Calculated properties

According to GGA-PBEsol, a (001) film of Fe4Co3 (about 10 Å thick ({100} on the underlying cubic axes), with Mn for the outermost Fe) has a mean density of states in a window of roughly ±0.2 eV centred on EF of 0.407 states/eV per atom, a spin polarisation in the vicinity of the Fermi level of -19.69 % and a maximum atom-resolved spin moment of 3.712 μ_B.

According to LDA, a neutral zirconium-site vacancy (V_Zr) (site 3 of 8) in Zr8C3N5 [Cm, No. 8] (48 atoms/cell) has a mean density of states in a window of roughly ±0.4 eV centred on EF of 0.224 states/eV per atom.

According to vdW-DF2, a neutral Al vacancy (next to 6 Al and 6 Nb) in TiNbAlN [P-6m2] (32-atom cell) has a mean density of states in a window of roughly ±0.4 eV centred on EF of 0.522 states/eV per atom.

According to r2SCAN+D3(BJ), a sheet of TcCl3 [C2/m] (2 layers) has a mean density of states in a window of roughly ±0.2 eV centred on EF of 0.790 states/eV per atom.